Simulation summary

Q: What does HSE06-D3(BJ)//r2SCAN+rVV10 give for the etch reaction LaF3(s) + 3 HI(g) → LaI3(g) + 3 HF(g) of bulk LaF3 [P-3c1] (remark: only r2SCAN+rVV10 has a lab check's verdict)?
A: The energy change of the overall reaction per etched atom is 4.32 eV.

Q: What does HSE06-D3(BJ)//r2SCAN+rVV10 give for the reaction Zr* + 4 F* + Al(CH3)3(g) → Zr vacancy + ZrF3(CH3)(g) + AlF(CH3)2(g) at a top Zr atom (originally bonded to 6 F) on β-ZrF4 (100) surface (1.54 nm² cell) (remark: r2SCAN+rVV10 missed its lab check on which materials etch)?
A: The energy change of the overall reaction per etched atom is 3.32 eV.

Q: What does rev-vdW-DF2//r2SCAN+rVV10 give for the reaction Zn* + 2 F* + Zn(C2H5)2(g) → Zn vacancy + 2 ZnF(C2H5)(g) at a top Zn atom (originally bonded to 5 F) on ZnF2(110) (1.65 nm² cell) (remark: r2SCAN+rVV10 missed its lab check on which materials etch)?
A: The energy change of the overall reaction per etched atom is 2.46 eV.

Task: estimate the RPBE//r2SCAN+rVV10 result for the reaction Al* + 3 F* + 2 Sn(acac)2(g) → Al vacancy + AlF(acac)2(g) + 2 SnF(acac)(g) at a top Al atom (originally bonded to 2 O and 2 F) on a-Al2O3 with 7.2 F/nm² (1.11 nm² cell) (remark: r2SCAN+rVV10 missed its lab check on which materials etch; one patch of a glass that a learned potential made; the surface is metastable, as it has a lower form).
Answer: energy change of the overall reaction per etched atom 0.10 eV

Task: estimate the rev-vdW-DF2//r2SCAN+rVV10 result for the reaction Al* + 3 F* + 3 SiH4(g) → Al vacancy + AlH3(g) + 3 SiH3F(g) at a top Al atom (originally bonded to 5 F) on α-AlF3(01-12), five-coordinated site (1.92 nm² cell) (remark: r2SCAN+rVV10 missed its lab check on which materials etch).
Answer: energy change of the overall reaction per etched atom 6.56 eV

Task: estimate the HSE06-D3(BJ)//r2SCAN+rVV10 result for the reaction Hf* + 4 F* + 2 HCl(g) → Hf vacancy + HfF2Cl2(g) + 2 HF(g) at a top Hf atom (originally bonded to 6 F) on amorphous form of HfF4 (1.39 nm² cell) (remark: r2SCAN+rVV10 missed its lab check on which materials etch; one site of one small amorphous model).
Answer: energy change of the overall reaction per etched atom 2.97 eV

Task: estimate the r2SCAN+rVV10 result for the reaction Sc* + 3 F* + SiBr4(g) → Sc vacancy + ScF2Br(g) + SiFBr3(g) at a top Sc atom (originally bonded to 5 F) on ScF3(100) at its fivefold site (1.62 nm² cell) (remark: this method missed its lab check on which materials etch; the vacancy's form may be peculiar to r2SCAN+rVV10).
Answer: energy change of the overall reaction per etched atom 4.92 eV

Q: What does RPBE//r2SCAN+rVV10 give for the reaction Ga* + 3 F* + 3 SiBr4(g) → Ga vacancy + GaBr3(g) + 3 SiFBr3(g) at a top Ga atom (originally bonded to 3 F and 2 O) on (010) surface of fluorinated β-Ga2O3, 11.6 F atoms/nm² (1.37 nm² cell) (remark: r2SCAN+rVV10 missed its lab check on which materials etch; the surface is metastable, as it has a lower form)?
A: The energy change of the overall reaction per etched atom is -0.67 eV.

Task: estimate the ωB97M-V//r2SCAN+rVV10 result for the reaction Zn* + 2 HCl(g) + 2 PMe3(g) → Zn vacancy holding 2 H + ZnCl2(PMe3)2(g) at a top Zn atom (originally bonded to 3 O) on bare wurtzite ZnO(10-10) (1.34 nm² cell) (remark: not checked against measurements).
Answer: energy change of the overall reaction per etched atom -3.24 eV

Task: estimate the rev-vdW-DF2//r2SCAN+rVV10 result for the reaction Zr* + 4 F* + 4 SiBr4(g) → Zr vacancy + ZrBr4(g) + 4 SiFBr3(g) at a top Zr atom (originally bonded to already come out onto the surface, 6.4 Å from its site, and has 6 F) on fluorinated (-111) surface of monoclinic ZrO2 with 18.0 F atoms per nm² (in a rebuilt form of the surface, 1.33 nm² cell) (remark: r2SCAN+rVV10 missed its lab check on which materials etch; the surface has many rebuilt forms, and lower ones may exist; the surface is metastable, as it has a lower form).
Answer: energy change of the overall reaction per etched atom 0.94 eV

Task: estimate the rev-vdW-DF2//r2SCAN+rVV10 result for the etch reaction 1/2 In2O3(s) + 3 HCl(g) + pyridine(g) → InCl3(py)(g) + 1.5 H2O(g) (py = pyridine) of solid In2O3 [Ia-3] (remark: only r2SCAN+rVV10 has a lab check's verdict).
Answer: energy change of the overall reaction per etched atom -1.67 eV

Task: estimate the r2SCAN+rVV10 result for the etch reaction SnF4(s) + TMEDA(g) → SnF4(TMEDA)(g) (TMEDA = tetramethylethylenediamine) of solid SnF4 [I4/mmm].
Answer: energy change of the overall reaction per etched atom -0.58 eV

Task: estimate the HSE06-D3(BJ)//r2SCAN+rVV10 result for the reaction Mg* + 2 F* + 2 H2(g) → Mg vacancy + MgH2(g) + 2 HF(g) at a top Mg atom (originally bonded to 5 F) on MgF2(110) slab (1.58 nm² cell) (remark: r2SCAN+rVV10 missed its lab check on which materials etch).
Answer: energy change of the overall reaction per etched atom 9.11 eV

Q: What does HSE06-D3(BJ)//r2SCAN+rVV10 give for the etch reaction HfF4(s) + 2 CH3OH(g) → HfF2(OCH3)2(g) + 2 HF(g) of bulk HfF4 [C2/c] (remark: only r2SCAN+rVV10 has a lab check's verdict)?
A: The energy change of the overall reaction per etched atom is 3.10 eV.

Q: What does rev-vdW-DF2//r2SCAN+rVV10 give for the etch reaction Co(s) + 4 PF3(g) → Co(PF3)4(g) of bulk Co crystal [P63/mmc] (remark: only r2SCAN+rVV10 has a lab check's verdict; a structure isn't fully relaxed)?
A: The energy change of the overall reaction per etched atom is -1.17 eV.

Task: estimate the r2SCAN+rVV10 result for the reaction Hf* + 4 F* + 3 CH3OH(g) → Hf vacancy + HfF(OCH3)3(g) + 3 HF(g) at a top Hf atom (originally bonded to 5 F and 1 O) on a-HfO2 with 6.7 F/nm² (1.19 nm² cell) (remark: this method missed its lab check on which materials etch; one patch of a glass that a learned potential made; the surface is metastable, as it has a lower form).
Answer: energy change of the overall reaction per etched atom 5.63 eV

Q: What does r2SCAN+rVV10 give for the etch reaction Cu(s) + 2 CH3COOH(g) → Cu(CH3COO)2(g) + H2(g) of bulk Cu crystal [Fm-3m]?
A: The energy change of the overall reaction per etched atom is 1.53 eV.

Task: estimate the rev-vdW-DF2//r2SCAN+rVV10 result for the reaction In* + 3 F* + Hhfac(g) → In vacancy + InF2(hfac)(g) + HF(g) at a top In atom (originally bonded to 6 F) on InF3(01-12) (1.17 nm² cell) (remark: r2SCAN+rVV10 missed its lab check on which materials etch).
Answer: energy change of the overall reaction per etched atom 3.65 eV

Q: What does r2SCAN+rVV10 give for the etch reaction CoCl2(s) + 2 NMe3(g) → CoCl2(NMe3)2(g) of bulk CoCl2 [R-3m]?
A: The energy change of the overall reaction per etched atom is -0.46 eV.

Q: What does r2SCAN+rVV10 give for the reaction Ti* + 4 CF3COOH(g) → Ti vacancy holding 4 H + Ti(CF3COO)4(g) at a top Ti atom (originally bonded to 5 O) on bare rutile TiO2(110) (1.15 nm² cell) (remark: this method missed its lab check on which materials etch; sensitive to the slab's thickness)?
A: The energy change of the overall reaction per etched atom is -1.12 eV.

Q: What does r2SCAN+rVV10 give for the reaction Mg* + 2 Cl* + 2 iPrOH(g) → Mg vacancy + Mg(OiPr)2(g) + 2 HCl(g) at a top Mg atom (originally bonded to 5 Cl) on MgCl2(10-14) slab (1.56 nm² cell) (remark: this method missed its lab check on which materials etch)?
A: The energy change of the overall reaction per etched atom is 5.13 eV.

Q: What does r2SCAN+rVV10 give for the etch reaction MnCl2(s) + PMe3(g) → MnCl2(PMe3)(g) of solid MnCl2 [R-3m]?
A: The energy change of the overall reaction per etched atom is 1.13 eV.

Q: What does r2SCAN+rVV10 give for the reaction Ga* + 3 F* + Sn(acac)2(g) → Ga vacancy + GaF2(acac)(g) + SnF(acac)(g) at a top Ga atom (originally bonded to 5 F) on amorphous form of GaF3 (1.39 nm² cell) (remark: this method missed its lab check on which materials etch; one site of one small amorphous model)?
A: The energy change of the overall reaction per etched atom is 1.78 eV.

Q: What does RPBE//r2SCAN+rVV10 give for the etch reaction NiCl2(s) + 2 CH4(g) → Ni(CH3)2(g) + 2 HCl(g) of solid NiCl2 [R-3m] (remark: only r2SCAN+rVV10 has a lab check's verdict; another spin state is close in energy)?
A: The energy change of the overall reaction per etched atom is 3.99 eV.